Simulation summary

diffusion of the pair of substitutional Cl and a vacancy on Ru sites along the Σ9 (221)[1-10] symmetric tilt grain boundary in CsCl-type RuAl
functional: RPBE
remark: not checked against measurements
defect segregation energy with respect to bulk RuAl (negative = bound): -2.71 eV